## monoclinic ZrO2, Cl_O–C_O pair, charge -2, spin 1/2, on the O site with 4 Zr at a mean 2.21 Å and the O site with 3 Zr at a mean 2.09 Å, about C1 symmetry, nucleus: Zr with 7 O at 2.02 to 2.31 Å, 3.27 Å from the atom with the most spin
PBEsol on HSE06 geometries results
remark: hardly checked against measurements for such a metal; the orbital term is left out, and may be large; the isotropic part lacks core polarization
⁹¹Zr dipolar hyperfine term T (A∥ = a_iso + 2T): -0.84 MHz

## diamond cubic Si (Fd-3m), Au on Si's site next to interstitial Mn, charge +1, spin 3/2, about C3v symmetry, nucleus: Si with 4 Si at 2.34 to 2.35 Å, 4.84 Å from the atom with the most spin, mean of 3 alike
HSE06 results
remark: may be spin-contaminated; sensitive to the k-mesh
Voronoi atomic spin population ρ: 0.005 electrons
net s-electron spin within the atom's projector augmented-wave sphere: 0.002 electrons
integrated p spin density inside the atomic PAW sphere: 0.001 electrons

## reaction Ru(tmm)(CO)3(g) + 11 H2O(g) → Ru(s) + 7 CO2(g) + 14 H2(g), tmm: trimethylenemethane
ωB97M(2) with measured sublimation enthalpies results
remark: the same calculation in ωB97M-V missed its lab check
ΔH_rxn(298 K): 3.36 eV

## the second transition state in the aqueous cleavage of the Si-P bond of SiH2(OH)-PH2 (a cluster model of phosphorus-doped silicon) by water (helped by H3PO4), 3 further explicit waters, etchant at 1 mol/L, associative path; at this point: Si-O forms
ωB97M-V/SMD//B3LYP-D4 results
WBI(Si–P_leaving): 0.78
IAO partial charge of the central Si: 1.07 e
IAO atomic charge on the departing P atom: 0.40 e
WBI of the forming Si–O bond: 0.03

## O diffusion along the coincidence interface of Cu(111) with O-terminated α-quartz SiO2(0001), matched at 4:1 surface cells, rotated by 0°, SiO2 strained by 2.8% and 2.8%
PBEsol results
remark: the same calculation in r2SCAN missed its lab check; an idealized interface; may depend on the cell's width
activation energy Q for diffusion parallel to [1-21], incl. any defect formation: 1.17 eV
minimum activation energy over directions, referenced to bulk diffusion: 0.56 eV
effective boundary activation energy with segregation, Q_gb + E_seg, minus the bulk activation energy (lowest-Q direction): -0.73 eV

## one O atom on free-standing monolayer 1H-WSe2 with two Se vacancies, one in each face and as close as they can be
transition-state theory on r²SCAN+rVV10 results
remark: not checked against measurements; bonds of the sheet break open; only between two bound sites, not for getting free; assumes that the spin changes freely; leaving the opening costs more; rough, by a factor of ten or more; no tunnelling
log₁₀ of the rate in s⁻¹ of crossing the membrane's permeation barrier from the landing site (T = 25 °C): -13.2
log10 of the attempt frequency in s⁻¹ for penetrating the sheet from the landing site, 25 °C: 13.4
log₁₀ of the rate in s⁻¹ of crossing the membrane's permeation barrier from the landing site (T = 400 °C): 1.5
log10 of the attempt frequency in s⁻¹ for penetrating the sheet from the landing site, 400 °C: 13.3

## silicon monovacancy near the interface of HfSiO4 with the (001) face of silicon, 4.6 Å into the Si from interface 1, the upper (001) face of Si against HfSiO4, at a site bonded to 4 Si
HISS results
remark: one site in one model; a nearby site is lower; a lower state of another sort isn't counted; not converged with the cell's size; the same calculation in HSE06 missed its lab check
effective Hubbard correlation energy U of the defect at charge +1: 0.35 eV
effective Hubbard correlation energy U of the defect at charge 0: 0.73 eV
effective Hubbard correlation energy U of the defect at charge -1: 0.40 eV

## amorphous Ga-Zn-O with Ga:Zn = 1:1, O atom (bonded to 2 Ga and 1 Zn at 1.84 to 1.92 Å), defect-free, quenched sample 8
r²SCAN with semicore states results
remark: such values missed their lab check; a learned potential made the glass
¹⁷O quadrupolar coupling constant C_Q: 5.76 MHz